Simulation summary

formula, space group, theory, formation energy [eV per atom]
KNi2S2, I4/mmm, r2SCAN+rVV10, -0.75
lutetium tantalate (LuTaO4), "I41/a, tetragonal", r2SCANh, -3.53
O12 Re2 Sr5, "R-3, rhombohedral", DFT (r2SCAN), -2.61
C2 Ca1 La1 Ni8, "P6/mmm, hexagonal", DFT (r2SCAN), -0.19